Computed values

formula	space group	system	method	remark	result
oxidation of the Ge–Ge bond in the Ge model cluster GeH2(GeH3)-GeH3 by aqueous H2O2	-	no additional explicit waters, 1 M etchant, concerted oxidation	r²SCAN-D4/SMD//B3LYP-D4	this method missed its lab check; a closed shell was kept, though an open one is lower	transition-state Gibbs free energy relative to separated reactants, formation of 2 Ge-O bonds with Ge-Ge and O-O cleavage and H transfer at 25 °C 114.3 kJ/mol
hexagonal HfB2	P6/mmm	silver diffusing by the vacancy mechanism, replacing hafnium, with a hafnium-site vacancy as its partner	HSE06 on r²SCAN geometries	not checked against measurements; a hybrid on so coarse a k-mesh is unreliable in a metal; activation energies built on it missed their lab check	activation energy for migration within the (001) plane 5.22 eV